First-principles data

- HfO2(001) (monoclinic, fluorinated, bridging F: 7.6 nm⁻²), N atom (bonded to 2 H and C, and to Hf of the surface; donating an H bond to O) of intact adsorbed aniline, at a coverage of 0.95/nm²: r2SCAN ΔSCF on r2SCAN+rVV10 geometries (remark: its lab check passed, but had no case like this; one of several forms of this termination; the surface is metastable, as it has a lower form) E_B(N 1s) (adsorbate-free surface E_vac = 0, calibrated to one experimental line) 405.91 eV
- α-cristobalite SiO2 (101) with silanol number α_OH = 4.9 nm⁻² (single silanols), N atom (in C6H18N3Ta; bonded to 2 C and Ta; one of 3 alike) of the adsorbed product of the step O-Ta(NMe2)4* + H → O-Ta(NMe2)3* + HNMe2 (earlier: Ta(NMe2)5 binds at O-H and loses NMe2 as HNMe2), at a coverage of 0.61/nm²: r2SCAN ΔSCF on r2SCAN+rVV10 geometries (remark: its lab check passed, but had no case like this; the product may have lower forms) E_B(N 1s) (adsorbate-free surface E_vac = 0, calibrated to one experimental line) 403.72 eV